Computed values

Q: What does PBEsol ΔSCF on HSE06 geometries give for a Hf atom (bonded to 1 H at 1.96 Å and 6 O at 2.00 to 2.42 Å; bonded to the added H; 0.4 Å into the amorphous HfO2 from the interface) at interstitial H (charge -1; 0.9 Å into the amorphous SiO2 from the interface) in a stack of amorphous HfO2/amorphous SiO2 heterostructure (remark: atoms' shifts narrowly missed their lab check; one small model of the interface; the frozen core made Hf's shifts 21% too large in test molecules)?
A: The final-state contribution to the Hf 4f core-level shift relative to the mean line inside defect-free amorphous HfO2 is 0.05 eV.